At the r²SCAN level, CoPt₂Sn₄ (R3̄m) shows a magnetization M of 0.00 Bohr magnetons per atom.

At the r2SCAN+U level, BaCeI₂Br₂ (C2/c) shows a magnetization M of 0.00 Bohr magnetons per atom.

According to r²SCAN, Hf₂Cr₃Al (R3̄m) has a magnetization M of 0.00 Bohr magnetons per atom.

According to r²SCAN, Am₂PoO₂ (I4/mmm) has a magnetization M of 2.40 Bohr magnetons per atom.

At the r2SCAN+U+rVV10 level, VI₂·2H₂O (P1̄) shows a magnetization M of 0.00 Bohr magnetons per atom.

According to r2SCAN+U, Cu₃CoF₈ (P1) has a magnetization M of 0.00 Bohr magnetons per atom.

According to r²SCAN, La₂Fe₅C₄ (Fmmm) has a magnetization M of 0.27 Bohr magnetons per atom.

At the r2SCAN+rVV10 level, NaOsBr₆ (C2/c) shows a magnetization M of 0.00 Bohr magnetons per atom.